Computed values

crystal; symmetry; system; theory; remark; result
InGaPSb; Pmm2; -2.4% biaxial strain parallel to (100); PBEsol; -; "E_strain 11.97 meV per atom; average in-plane stress (tensile positive) -2.918 GPa"
TaInPCl; -; ultrathin sheet, both in-plane lattice constants changed by +1.5%; MACE-MPA-0 (machine-learned potential); -; "E_strain 4.111 meV per atom; mean in-plane 2D stress (positive = tensile) 1.744 N/m"
Ca4ZnO5; I4/mmm; ε = +3% along [001], all other strain components zero; rigid-ion Morse (force field); -; "E_strain 8.507 meV per atom; axial stress under uniaxial loading (tensile positive) 6.560 GPa"
Zr4CN2; I4/mmm; ε = +3% along [110], all other strain components zero; PET-OMat-S (machine-learned potential); -; "E_strain 12.23 meV per atom; axial stress under uniaxial loading (tensile positive) 8.780 GPa"
SnGeSi2O8; Cmm2; -3% biaxial strain parallel to (001); rigid-ion Morse (force field); -; "E_strain 27.75 meV per atom; average in-plane stress (tensile positive) -16.53 GPa"
ReMoO6; P4mm; uniaxial [100] strain of +2%; PBEsol; doubtful; E_strain 3.529 meV per atom
Mg3ZnO4; Pmmm; uniaxial [100] strain of -1%; PBEsol; -; "E_strain 0.924 meV per atom; axial stress under uniaxial loading (tensile positive) -2.934 GPa"
Ti3Co3GeSi2; P-62m; +1.6% (0001) biaxial strain, out-of-plane dimension fixed; MACE-MPA-0 (machine-learned potential); -; "E_strain 7.686 meV per atom; average in-plane stress (tensile positive) 5.511 GPa"
η2-AlCu; -; +3% biaxial strain parallel to (001); PET-OMAD-S (machine-learned potential); -; "E_strain 14.95 meV per atom; average in-plane stress (tensile positive) 5.609 GPa"
C15 ZrZn2; Fd-3m; ε = -3% along [001], all other strain components zero; PET-OMat-S (machine-learned potential); -; "E_strain 8.856 meV per atom; axial stress under uniaxial loading (tensile positive) -5.792 GPa"
HfSiSe; P4/nmm; -2% biaxial strain parallel to (001); PET-OMat-S (machine-learned potential); doubtful: it relaxed to a cell whose proportions differ from the given one's by over 8%; "E_strain 0.159 meV per atom; average in-plane stress (tensile positive) -1.206 GPa"
WMoO6; Amm2; +1% biaxial strain in the (001) plane; CHGNet 0.3.0 (machine-learned potential); -; "E_strain 2.229 meV per atom; average in-plane stress (tensile positive) 2.416 GPa"
MgB2ZrO6; R-3; -0.75% biaxial strain parallel to (0001); PET-OMat-S (machine-learned potential); -; "E_strain 1.241 meV per atom; average in-plane stress (tensile positive) -2.590 GPa"
PtCuSn2; P-3m1; -1.6% biaxial strain parallel to (0001); PBEsol; doubtful; E_strain 5.467 meV per atom
Zr4Al3C6; P63/mmc; +2% uniaxial strain along [11-20], other dimensions held; PET-OMat-S (machine-learned potential); -; "E_strain 5.933 meV per atom; axial stress under uniaxial loading (tensile positive) 7.510 GPa"
Ag3Cu2NiSn2; Pmm2; -0.5% biaxial strain parallel to (010); LDA; doubtful; E_strain 0.427 meV per atom